According to DFT-r2SCAN, MgHfO3 (magnesium hafnate) [R-3] (T = 600 K) has a lattice thermal conductivity of 4.3 W m-1 K-1, a lattice thermal conductivity κl in the absence of isotopic disorder of 4.3 W m-1 K-1, a phonon thermal conductivity for a grain size of 100 nm of 3.0 W m-1 K-1, a lattice thermal diffusivity of 1.3 mm²/s, a volumetric specific heat at constant volume of 3.35 MJ/(m³ K) and a heat-capacity-weighted mean anharmonic linewidth relative to frequency (%) of 4.1.

At the DFT-r2SCAN level, Sr2SnSe3F2 [Pnma] (T = 300 K) shows a lattice thermal conductivity κL in the a direction of 1.2 W m-1 K-1, a lattice contribution to the b-axis thermal conductivity of 0.82 W m-1 K-1 and a lattice thermal conductivity along the c axis of 0.97 W m-1 K-1.

According to r2SCAN+U, Zn2FeSbO6 [R3] (T = 600 K) has a lattice thermal conductivity of 3.0 W m-1 K-1, a lattice thermal conductivity κl in the absence of isotopic disorder of 3.0 W m-1 K-1, a phonon thermal conductivity for a grain size of 100 nm of 2.4 W m-1 K-1, a lattice thermal diffusivity of 0.83 mm²/s, a volumetric specific heat at constant volume of 3.62 MJ/(m³ K) and a heat-capacity-weighted mean anharmonic linewidth relative to frequency (%) of 5.8.

At the r2SCAN+U level, Ba2MnNbO6 [C2/c] (at 300 K) shows a lattice thermal conductivity κL in the a direction of 6.1 W m-1 K-1, a lattice contribution to the b-axis thermal conductivity of 5.1 W m-1 K-1 and a lattice thermal conductivity along the c axis of 5.8 W m-1 K-1.

At the r2SCAN+rVV10 level, Cs2Ag2TiS4 [P42/mcm] (at 300 K) shows a lattice thermal conductivity κL in the a direction of 1.1 W m-1 K-1, a lattice contribution to the b-axis thermal conductivity of 1.1 W m-1 K-1 and a lattice thermal conductivity along the c axis of 0.72 W m-1 K-1.

According to DFT-r2SCAN, ordered CuBSe1.5S0.5 [C2] (T = 600 K) has a lattice thermal conductivity κL in the a direction of 3.5 W m-1 K-1, a lattice contribution to the b-axis thermal conductivity of 3.3 W m-1 K-1 and a lattice thermal conductivity along the c axis of 3.3 W m-1 K-1.

At the DFT-r2SCAN level, Ba4AgCuO6 [Cmcm] (at 300 K) shows a lattice thermal conductivity of 3.4 W m-1 K-1, a lattice thermal conductivity κl in the absence of isotopic disorder of 3.4 W m-1 K-1, a phonon thermal conductivity for a grain size of 100 nm of 2.3 W m-1 K-1, a lattice thermal diffusivity of 1.7 mm²/s, a volumetric specific heat at constant volume of 2.06 MJ/(m³ K) and a heat-capacity-weighted mean anharmonic linewidth relative to frequency (%) of 2.6.

At the r2SCAN+rVV10 level, DySBr [Pmmn] (at 300 K) shows a lattice thermal conductivity of 3.4 W m-1 K-1, a lattice thermal conductivity κl in the absence of isotopic disorder of 3.4 W m-1 K-1, a phonon thermal conductivity for a grain size of 100 nm of 2.5 W m-1 K-1, a lattice thermal diffusivity of 2.5 mm²/s, a volumetric specific heat at constant volume of 1.36 MJ/(m³ K) and a heat-capacity-weighted mean anharmonic linewidth relative to frequency (%) of 1.6.

According to DFT-r2SCAN, BaBe2N2 [I4/mcm] (T = 300 K) has a lattice thermal conductivity of 13 W m-1 K-1, a lattice thermal conductivity κl in the absence of isotopic disorder of 13 W m-1 K-1, a phonon thermal conductivity for a grain size of 100 nm of 10 W m-1 K-1, a lattice thermal diffusivity of 6.7 mm²/s, a volumetric specific heat at constant volume of 1.97 MJ/(m³ K) and a heat-capacity-weighted mean anharmonic linewidth relative to frequency (%) of 1.6.

At the DFT-r2SCAN level, LiSmP4O12 [C2/c] (T = 600 K) shows a lattice thermal conductivity κL in the a direction of 1.9 W m-1 K-1, a lattice contribution to the b-axis thermal conductivity of 1.9 W m-1 K-1 and a lattice thermal conductivity along the c axis of 1.7 W m-1 K-1.

According to DFT-r2SCAN, CsGdMo2O8 [P2/c] (T = 300 K) has a lattice thermal conductivity κL in the a direction of 0.50 W m-1 K-1, a lattice contribution to the b-axis thermal conductivity of 1.2 W m-1 K-1 and a lattice thermal conductivity along the c axis of 1.6 W m-1 K-1.

According to DFT-r2SCAN, HgGa4As4S [R3m] (at 600 K) has a lattice thermal conductivity of 2.7 W m-1 K-1, a lattice thermal conductivity κl in the absence of isotopic disorder of 2.7 W m-1 K-1, a phonon thermal conductivity for a grain size of 100 nm of 2.3 W m-1 K-1, a lattice thermal diffusivity of 1.5 mm²/s, a volumetric specific heat at constant volume of 1.75 MJ/(m³ K) and a heat-capacity-weighted mean anharmonic linewidth relative to frequency (%) of 3.7.

At the r2SCAN+rVV10 level, ordered Mg0.5Cd0.5Se [Pmc21] (T = 300 K) shows a lattice thermal conductivity of 5.2 W m-1 K-1, a lattice thermal conductivity κl in the absence of isotopic disorder of 5.4 W m-1 K-1, a phonon thermal conductivity for a grain size of 100 nm of 2.9 W m-1 K-1, a lattice thermal diffusivity of 3.7 mm²/s, a volumetric specific heat at constant volume of 1.43 MJ/(m³ K) and a heat-capacity-weighted mean anharmonic linewidth relative to frequency (%) of 1.2.

According to DFT-r2SCAN, CuAlSnS4 [Imma] (T = 600 K) has a lattice thermal conductivity of 3.0 W m-1 K-1, a lattice thermal conductivity κl in the absence of isotopic disorder of 3.0 W m-1 K-1, a phonon thermal conductivity for a grain size of 100 nm of 2.0 W m-1 K-1, a lattice thermal diffusivity of 1.4 mm²/s, a volumetric specific heat at constant volume of 2.12 MJ/(m³ K) and a heat-capacity-weighted mean anharmonic linewidth relative to frequency (%) of 5.4.

According to DFT-r2SCAN, SrCeO3 [Pnma] (at 300 K) has a lattice thermal conductivity κL in the a direction of 2.2 W m-1 K-1, a lattice contribution to the b-axis thermal conductivity of 2.4 W m-1 K-1 and a lattice thermal conductivity along the c axis of 2.4 W m-1 K-1.

At the r2SCAN+rVV10 level, MgHgSn2P4 [I-4] (at 300 K) shows a lattice thermal conductivity of 4.5 W m-1 K-1, a lattice thermal conductivity κl in the absence of isotopic disorder of 4.6 W m-1 K-1, a phonon thermal conductivity for a grain size of 100 nm of 2.1 W m-1 K-1, a lattice thermal diffusivity of 3.0 mm²/s, a volumetric specific heat at constant volume of 1.49 MJ/(m³ K) and a heat-capacity-weighted mean anharmonic linewidth relative to frequency (%) of 0.92.

At the DFT-r2SCAN level, MgInAlS4 [I-4] (T = 600 K) shows a lattice thermal conductivity κL in the a direction of 3.3 W m-1 K-1, a lattice contribution to the b-axis thermal conductivity of 3.3 W m-1 K-1 and a lattice thermal conductivity along the c axis of 4.2 W m-1 K-1.

At the DFT-r2SCAN level, Mg2GaCr3S8 [R-3m] (T = 600 K) shows a lattice thermal conductivity of 5.0 W m-1 K-1, a lattice thermal conductivity κl in the absence of isotopic disorder of 5.0 W m-1 K-1, a phonon thermal conductivity for a grain size of 100 nm of 3.1 W m-1 K-1, a lattice thermal diffusivity of 2.4 mm²/s, a volumetric specific heat at constant volume of 2.11 MJ/(m³ K) and a heat-capacity-weighted mean anharmonic linewidth relative to frequency (%) of 2.0.

According to DFT-r2SCAN, monoclinic double perovskite Sr2InNbO6 (T = 300 K) has a lattice thermal conductivity of 3.6 W m-1 K-1, a lattice thermal conductivity κl in the absence of isotopic disorder of 3.6 W m-1 K-1, a phonon thermal conductivity for a grain size of 100 nm of 2.8 W m-1 K-1, a lattice thermal diffusivity of 1.4 mm²/s, a volumetric specific heat at constant volume of 2.51 MJ/(m³ K) and a heat-capacity-weighted mean anharmonic linewidth relative to frequency (%) of 3.1.

According to DFT-r2SCAN, BaZnTe2O7 [Ama2] (T = 300 K) has a lattice thermal conductivity of 3.2 W m-1 K-1, a lattice thermal conductivity κl in the absence of isotopic disorder of 3.3 W m-1 K-1, a phonon thermal conductivity for a grain size of 100 nm of 2.5 W m-1 K-1, a lattice thermal diffusivity of 1.4 mm²/s, a volumetric specific heat at constant volume of 2.26 MJ/(m³ K) and a heat-capacity-weighted mean anharmonic linewidth relative to frequency (%) of 2.5.

According to DFT-r2SCAN, Sr2Fe2OSe2F2 [I4/mmm] (T = 300 K) has a lattice thermal conductivity of 3.8 W m-1 K-1, a lattice thermal conductivity κl in the absence of isotopic disorder of 3.8 W m-1 K-1, a phonon thermal conductivity for a grain size of 100 nm of 3.1 W m-1 K-1, a lattice thermal diffusivity of 1.7 mm²/s, a volumetric specific heat at constant volume of 2.22 MJ/(m³ K) and a heat-capacity-weighted mean anharmonic linewidth relative to frequency (%) of 2.3.

According to r2SCAN+rVV10, ordered ZnSnSb0.5As1.5 [C2] (T = 600 K) has a lattice thermal conductivity κL in the a direction of 6.0 W m-1 K-1, a lattice contribution to the b-axis thermal conductivity of 5.6 W m-1 K-1 and a lattice thermal conductivity along the c axis of 6.0 W m-1 K-1.

At the r2SCAN+rVV10 level, MgZnTe2 [P3m1] (at 300 K) shows a lattice thermal conductivity of 9.1 W m-1 K-1, a lattice thermal conductivity κl in the absence of isotopic disorder of 9.4 W m-1 K-1, a phonon thermal conductivity for a grain size of 100 nm of 4.6 W m-1 K-1, a lattice thermal diffusivity of 7.1 mm²/s, a volumetric specific heat at constant volume of 1.28 MJ/(m³ K) and a heat-capacity-weighted mean anharmonic linewidth relative to frequency (%) of 0.99.

According to DFT-r2SCAN, ordered Mg0.25Cd0.25Zn0.5O [I-42m] (T = 300 K) has a lattice thermal conductivity of 14 W m-1 K-1, a lattice thermal conductivity κl in the absence of isotopic disorder of 15 W m-1 K-1, a phonon thermal conductivity for a grain size of 100 nm of 7.1 W m-1 K-1, a lattice thermal diffusivity of 5.5 mm²/s, a volumetric specific heat at constant volume of 2.58 MJ/(m³ K) and a heat-capacity-weighted mean anharmonic linewidth relative to frequency (%) of 1.1.